Calculated properties

| Crystal | Symmetry | System | Theory | Result |
|---|---|---|---|---|
| Sr2GaNbO6 | No. 225 | - | HSE06 | formation energy -2.84 eV/atom |
| MnP-type PdGe | No. 62 | - | r²SCAN+SOC | density of states within about 0.4 eV of the Fermi level 0.260 states/eV per atom |
| VMo2Si3C6 | P3m1 | - | PBEsol+DMFT | largest lasting moment of a d shell in the paramagnet 0.197 μB; largest instantaneous moment of a d shell 1.757 μB; mass enhancement of the quasiparticles 1.148 |
| MgYCuAsP | No. 156 | superlattice period 1 + 1 | vdW-DF2 | volume 21.3 Å³/atom |